- BiSbSeTe2 (R-3m, no. 166): MACE-MPA-0+D3(BJ) (machine-learned potential) G_VRH 18.34 GPa, VRH-averaged elastic modulus E 46.97 GPa, elastic stiffness constant C11 69.39 GPa, elastic stiffness constant C12 22.15 GPa, elastic stiffness constant C13 26.47 GPa, elastic stiffness constant C33 40.98 GPa
- RbAuS2 (Cmcm): DFT-PBEsol static relative permittivity 6.8
- Yb2CN2O2 (P-3m1), S substituting for N, 1 in 8: DFT-r2SCAN a 3.682 Å, unit-cell parameter c 8.344 Å, mean nearest-neighbor distance dNN of the dopant site 1.585 Å, atomic volume change ΔΩ/Ω0 4.467 %
- Mg2HfIn (P4/mmm), neutral In interstitial, 32-atom cell: HSE12s density of states within about 0.4 eV of the Fermi energy 0.320 states/eV per atom
- Y5N (R-3m, no. 166), O_N defect, 1-in-4 replacement: DFT-PBEsol density of states within about 0.4 eV of the Fermi energy 1.065 states/eV per atom
- Sr2MgZn (P4/mmm), (110) surface, 5.5 Å film: DFT-HSE06 work function φ 2.61 eV
- V2Ru (Cmcm), (001) surface, 8.4 Å film: DFT-r2SCAN density of states within about 0.2 eV of the Fermi energy 1.018 states/eV per atom
- Au2RhSc3 (P4/mmm, no. 123): HSE12s+SOC calculated energy band gap 0.00 eV
- AlNb2C MAX phase (P63/mmc, no. 194), Mg_Al defect, 12.5% Mg doping: DFT-HSE06 density of states within about 0.4 eV of the Fermi energy 0.303 states/eV per atom
- AuCaSr2 (Pnma, no. 62): HSE12s calculated energy band gap 0.00 eV
- RuPdGeSi (Pmn21), (010) surface, 11.3 Å film: BLYP calculated energy band gap 0.00 eV
- Sc3InAl2N6 (Pmmm), neutral Sc-on-In antisite, 48-atom cell, from the pure elements: vdW-DF3-opt1 (remark: doubtful: it includes the strain energy of another functional's geometry) E_form -5.06 eV
- W3RuIr2 (P4/mmm), (101) surface, 10.7 Å film: HISS calculated energy band gap 0.00 eV
- Sc5IrNi4 (P4/mmm): DFT-r2SCAN density of states within about 0.2 eV of the Fermi energy 0.575 states/eV per atom
- Sn2Mn3, film, in (10-11) orientation,, thickness ≈ 9 Å, Pb substituted for the outermost Sn: DFT-r2SCAN (remark: doubtful: the result may owe much to the strain of another method's geometry) magnetization M 1.65 μ_B/atom
- AlTiZrSc (100) (P4/nmm, no. 129), 4.2 Å thin film: MS1 work function φ 3.18 eV
- Zn6S3Se2Te (Cm), neutral Te interstitial, 36-atom cell, from the pure elements: DFT-PBEsol E_form 3.04 eV
- Ga4V2Sc (101) (I4/mmm, no. 139), 12.0 Å thin film: DFT-r2SCAN work function φ 4.73 eV
- AlPt5Mg4 (P4/mmm, no. 123), Zn_Al defect, 1-in-4 replacement: r²SCAN+SOC density of states within about 0.4 eV of the Fermi energy 0.236 states/eV per atom
- AlGa6CN6 (C2221, no. 20), distant pair: DFT-r2SCAN (remark: doubtful: the moment doesn't fit the electron count, so bands are partly filled on this k-mesh) calculated widest DOS gap near the Fermi level EF 1.955 eV, calculated E_LUMO − E_HOMO 0.000 eV
- CeMnSi (P4/nmm): DFT-HSE06 density of states within about 0.4 eV of the Fermi energy 0.754 states/eV per atom
- NiRhLaP2 (P4/nmm, no. 129): DFT-r2SCAN a 4.111 Å, unit-cell parameter c 9.494 Å, theoretical density 7.504 g/cm³, average distance from each atom to its closest neighbor 2.498 Å, shortest interatomic distance 2.296 Å
- Cd3BeS2Te2 (R3m, no. 160), H_i^0 defect, cell size N_atoms = 32: DFT-PBEsol calculated widest DOS gap near the Fermi level EF 0.541 eV, calculated E_LUMO − E_HOMO 0.000 eV
- trirutile zinc tantalate: SevenNet-0 (machine-learned potential) elastic stiffness constant C44 69.85 GPa, νH 0.320